DFT results

According to r2SCAN+rVV10, As3B5S3 in Cc has a magnetic moment of 0.00 μB per atom.
At the DFT-LDA level, Co2Cr4IrPt in Pmmn shows a magnetic moment of 0.00 μB per atom.
According to r2SCAN meta-GGA, potassium bismuthate in P-31c has a shear modulus of 25 GPa and a Young's modulus of 65 GPa.
According to r2SCAN meta-GGA, Co4NiPt4 in Cmcm has a volume of 13.1 Å³ per atom.
According to r2SCAN meta-GGA, the (100) surface of Ga9Ge2SiBiAs5 in Cm has a surface energy of 0.53 J/m².
At the r2SCAN+rVV10 level, BiGeLaO6 in P312 shows a magnetic moment of 0.00 μB per atom.
At the r2SCAN meta-GGA level, KHf2Ta3N6 in P-6m2 shows a formation energy of -1.33 eV per atom.
At the r2SCAN+rVV10 level, BiCsKS2 in Pc shows a volume of 36.2 Å³ per atom.
According to r2SCAN meta-GGA, Cs2CuPdI5 in P4/mmm has a magnetic moment of 0.00 μB per atom.
At the r2SCAN meta-GGA level, CsNb4O10 in P21/c shows a formation energy of -2.82 eV per atom.
At the the study of doping limits (r2SCAN+rVV10, against HSE06's band edges) level, As4BeCdSn2 in I-42m shows a n-type doping limit below the conduction-band bottom of -0.49 eV, a p-type doping limit above the valence-band top of 0.01 eV and a lower doping limit of -0.49 eV.
At the r2SCAN meta-GGA level, Al3MoSiV in Pc shows a formation energy of -0.31 eV per atom.
According to r2SCAN+rVV10, I7Rb3Zr2 in Pmma has a volume of 39.3 Å³ per atom.
At the r2SCAN meta-GGA level, a neutral oxygen vacancy in O7PtTa2 in C2/c shows a change of the net moment by a vacancy of 0.00 μB.
At the DFT (PBEsol) level, Hf9N16Si8 in C2/m shows a bulk modulus of 168 GPa.
According to HSE06 hybrid DFT, Na3Sr2Ca2In3O10 in C2/m has a computed band gap of 4.07 eV.